Calculations on Hf_Ti in TiIr2In [I4/mmm] (12.5% Hf-doped) with hybrid DFT (HSE06) yield a DOS within ~0.4 eV of EF of 0.212 states/eV per atom.